We ran r²SCAN molecular dynamics on the recoil ejection of F from the surface of silicon (100)-(2×1) with coadsorbed OH and H (one of each per dimer, non-alternating along the row) after replacement of OH with fluorine to a coverage of 2.5 × 10¹⁴ atoms/cm² (F bonded to 1 surface Si atom and 0.60 Å lower than the highest atom, initial velocity along the outward normal, 1.18 nm² supercell, T = 0 K) (remark: not checked against measurements) and found that its estimated outward kinetic energy Ek retained by the fluorine atom after ejection by a recoil of 6.895 eV is 0.24 eV and its estimated outward kinetic energy Ek retained by the fluorine atom after ejection by a recoil of 8.405 eV is 1.98 eV.
When the recoil ejection of F from the surface of rearranged form of amorphous SiO2 with OH, then modified (added HF: 0.7 per nm²) (kick along the outward normal to the F atom, which has 1 F-Si bond to the surface and lies 1.47 Å below the highest atom, 1.45 nm² cell at 0 K) is calculated with r²SCAN molecular dynamics (remark: not checked against measurements; a learned potential made the glass), the estimated outward kinetic energy Ek retained by the fluorine atom after ejection by a recoil of 9.178 eV is 0.65 eV and the estimated outward kinetic energy Ek retained by the fluorine atom after ejection by a recoil of 10.23 eV is 2.13 eV.
We ran r²SCAN molecular dynamics on the recoil ejection of F from the surface of initially adsorbate-free W(110) slab with F added at an areal density of 10.6 nm⁻² (outermost F atom with 2 F-W bonds to the surface, recoil along the outward surface normal, 0.85 nm² cell, 0 K) (remark: not checked against measurements) and found that its estimated outward kinetic energy Ek retained by the fluorine atom after ejection by a recoil of 5.636 eV is 0.28 eV and its estimated outward kinetic energy Ek retained by the fluorine atom after ejection by a recoil of 7.716 eV is 2.31 eV.
We ran r²SCAN molecular dynamics on the recoil ejection of F from the surface of initially bare TiN(100), then modified (added F: 11.2 per nm²) (kick along the outward normal to the F atom, which has 1 F-Ti bond to the surface and is outermost, 0.71 nm² cell at 0 K) (remark: not checked against measurements) and found that its estimated outward kinetic energy Ek retained by the fluorine atom after ejection by a recoil of 6.43 eV is 0.18 eV and its estimated outward kinetic energy Ek retained by the fluorine atom after ejection by a recoil of 8.104 eV is 2.08 eV.